First-principles data

Crystal & Space group & Case & Theory & Remark & Result & measured \\
\hline
orthorhombic Ru2Si & Pnma & - & r2SCAN meta-GGA & not checked against measurements & electron-phonon coupling strength λ 0.456; λ_tr along the a axis 0.446; transport e-ph coupling strength in the b direction, λ_tr,b 0.462; λ_tr,c 0.465; ω_ln (log-averaged phonon frequency) 19.2 meV & - \\
dried amorphous SiO2, with strained, exposed Si and 1.4 free OH per nm² & - & reaction O-H* + SiMe3(NMe2) → O-SiMe3* + HNMe2 (first ligand exchange), 1.45 nm² surface cell & r2SCAN+rVV10 & not checked against measurements; one patch of a glass that a learned potential made & energy of reaction between isolated reactants and isolated products -1.04 eV; reaction energy from separated reactants to adsorbed products, before desorption -1.52 eV; desorption energy of the gaseous product 0.49 eV & - \\
non-crystalline Al2O3 with 7.2 surface OH groups per square nanometer & - & reaction [C6H6N]* + HfCl4 → Cl* + [C6H6N]HfCl3 at a full inhibitor layer of aniline (bound by aniline + OH* → C6H6N* + H2O; 4.5 per nm²), 1.11 nm² supercell & HSE06-D3(BJ)//r2SCAN+rVV10 & not checked against measurements; from a constrained structure, not a true saddle; one patch of a glass that a learned potential made; the constraint may raise the top; the slab has a lower form; the true top may be higher & TS energy relative to separated reactants 1.71 eV; reaction barrier from the adsorbed state 2.16 eV & - \\
antiperovskite SnY3C & - & geometry optimized at the r²SCAN level & HSE06 hybrid DFT & - & ballistic conductance per unit area across the (001) plane 0.362 ×10¹⁵ S/m²; ballistic conductance per unit area across the (110) plane 0.331 ×10¹⁵ S/m²; ballistic conductance per unit area across the (111) plane 0.327 ×10¹⁵ S/m² & - \\
dissociation of adsorbed CH2NH into CH2N* and H* on Si-terminated NbSi2(10-12) & - & - & rev-vdW-DF2 & this method missed its lab check; the surface itself rearranges & transition-state energy relative to the adsorbed reactant 0.87 eV; TS energy vs. gas-phase reactant -1.05 eV & - \\
gaseous AlMe2(acac) & - & name: (acetylacetonato)dimethylaluminium & PBE0-D3(BJ)//ωB97X-D3(BJ) & not checked against measurements & first vertical ionization energy 8.30 eV; adiabatic ionization energy (AIE) 7.87 eV; VEA 0.33 eV; adiabatic electron affinity 0.73 eV; anion vertical electron detachment energy (VEDE) 1.04 eV & - \\
BN & F-43m & H on N's site, charge -2, H relaxed off the site, like an interstitial beside a vacancy, no free-carrier scattering, 1e20 defects/cm³ & PBEsol (partly with r2SCAN force constants) + T-matrix and Boltzmann transport & the same calculation in r2SCAN missed its lab check on dopants that give free carriers; from a small supercell, whose images affect the defect strongly; rough, as a distortion around the defect is nearly unstable & lattice thermal conductivity at 300 K with defect scattering from the mass difference only 754 W/(m·K) & - \\
Ti5Si3 & P63/mcm & Zn on Si's site, rich limits set by the pure elements or spontaneous vacancies, ignoring other compounds & PBEsol on r2SCAN geometries & not checked against measurements & dissolution energy of Zn from bulk Zn (Ti-rich) -0.26 eV; dissolution energy of Zn from bulk Zn (Si-rich) 1.98 eV & - \\
cubic elemental rhodium (Rh) & Fm-3m & with an isotropic external pressure maintained at 4 GPa & r2SCAN meta-GGA & - & lattice parameter a 3.783 Å & Rh (Fm-3m) at ambient pressure: a = 3.803 Å (296 K, X-ray diffraction) \\
polar orthorhombic (Pca21) Hf0.5Zr0.5O2 with Ba on 6.25% of the cation sites and compensating vacancies on 3.12% of the O sites & - & (001) film at +2% biaxial strain, one quasi-random Hf15Zr15Ba2O62 cell, single domain, axis 1 the long one and 3 along the polarization as counted from fluorite & r2SCAN+rVV10 & not checked against measurements & C11 228 GPa; C22 298 GPa; C33 309 GPa; C23 86 GPa; C13 62 GPa; C12 56 GPa & - \\
gaseous TiI4 & - & name: titanium tetraiodide & PBE0-D3(BJ)//ωB97X-D3(BJ) & not checked against measurements & adiabatic ionization energy (AIE) 9.05 eV; adiabatic electron affinity 3.15 eV & - \\
outward migration of oxygen at Nb(110) & - & areal density 1.6 O atoms/nm², from the strongest binding site no more than 2.15 Å below the surface to the strongest one on it & r2SCAN+rVV10 + harmonic transition-state theory on rescaled rev-vdW-DF2 geometries and vibrations & - & log₁₀ k (T = 200 °C, k in s⁻¹) 9.2; log₁₀ k (T = 300 °C, k in s⁻¹) 9.9; log₁₀ k (T = 400 °C, k in s⁻¹) 10.3 & - \\
IrHF2⁻ + H dissociation channel of electron attachment to an isolated IrH2F2 molecule & - & - & PBE0-D3(BJ)//ωB97X-D3(BJ) & not checked against measurements & E_th (thermochemical, 0 K) 0.19 eV & - \\
Ag-doped Σ9 (114)[1-10] symmetric tilt grain boundary in bcc Mo & - & solute coverage 1.19 atoms/nm² & RPBE & the same calculation in r2SCAN missed its lab check & segregation energy at the most stable site, relative to the most stable site in bulk Mo (negative = bound) -1.33 eV & - \\
bare TiN(100) & - & surface Ti atom (bonded to 5 N, and to N of the adsorbate; 0.1 Å below the adsorbate-free surface's top heavy atom) beside intact adsorbed SiMe3(NMe2), coverage 0.86 per nm² & r2SCAN ΔSCF on r2SCAN+rVV10 geometries & its lab check passed, but had no case like this & Ti 2p3/2 chemical shift referenced to the substrate's own Ti 2p3/2 line 0.17 eV; initial-state component of the Ti 2p3/2 binding energy shift with respect to the substrate line 0.27 eV; relaxation contribution to the Ti 2p3/2 chemical shift with respect to the substrate peak -0.10 eV & - \\
third transition state in the aqueous cleavage of the Si-N bond of Si(NHSiH3)2(NH2)-NHSiH3 (a cluster model of silicon nitride) by water & - & 3 further explicit waters, in pure water, associative path; at this point: Si-N breaks & B3LYP-D4/C-PCM & - & d(Si–N) for the bond to the leaving group 2.395 Å; magnitude of the imaginary vibrational frequency 137 1/cm & - \\